DFT results

tetragonal copper(I) tetraiodomercurate(II) (+1.5% [001] uniaxial strain) was studied in GGA-PBEsol, where its energy relative to the unstrained cell equals 0.352 meV/atom and its uniaxial stress, positive in tension equals 0.238 GPa.